Simulation summary

## amorphous InGaZnO₄, In atom (bonded to 5 O and 1 H; to 5 O without the defect; 1.79 Å from the defect) at interstitial H (charge -1; as H on metal; nearest metals In at 1.8 Å, In at 1.8 Å, Ga at 2.7 Å, Ga at 3.1 Å and In at 3.2 Å)
LAK on r2SCAN geometries results
remark: such values missed their lab check, which had only other elements; a learned potential made the glass; usually not the lowest form at this charge
¹¹⁵In quadrupolar coupling constant C_Q: -245 MHz

## fully H-covered Si(111) surface (one terminal H per first-layer Si), band of the Si-H stretch of SiH bonded to three Si (the lower in wavenumber of 2 such; one mode per cell) at the reacting site after the step Si-H* + SiMe3(NMe2) → Si-SiMe3* + HNMe2, in-plane cell area of 1.2 nm²
DFT-PBEsol results
remark: not checked against measurements; the product may have lower forms
infrared intensity per cell for polarization perpendicular to the surface: 10 km/mol